Calculated properties

Compound; Symmetry; Functional; Lowest zone-center optical phonon frequency (negative if imaginary) [cm⁻¹]
Cu4SSe7Sn2Zn2; P1; PET-MAD-S 1.6 (machine-learned potential); 43.95